Computed values

When YZrSn4 (F-43m) is calculated with SOGGA11, the volume is 27.2 Å³ per atom.
We ran HSE06 on Ag2 Ge1 S2 Te2 Zn1 (Fmm2, no. 42) (remark: doubtful: the gap is so narrow that the bands may be inverted) and found that its mean electron effective mass is 0.12 electron masses.
We ran PBEsol on Cu3 Ni3 Sn2 (Fmmm, no. 69) (under biaxial strain of -3% in the (100) plane) and found that its volume is 12.7 Å³ per atom.
When Rb3KI4 (Cmmm) is calculated with r²SCAN, the density is 3.391 g/cm³, the mean distance to the nearest neighbour is 3.635 Å, the lattice constant a is 10.37 Å, the lattice constant b is 14.65 Å, the lattice constant c is 5.179 Å and the mean distance from the K site to its 6 nearest neighbours is 3.607 Å.